formula & symmetry & system & theory & remark & surface formation energy [J/m^2] \\
\hline
ordered AlP$_{0.5}$As$_{0.5}$ & Pmn2$_1$, no. 31 & (1 0 0) surface, 7.9-Å-thick slab & MS1 & doubtful: it includes the strain energy of another functional's geometry & 0.8 \\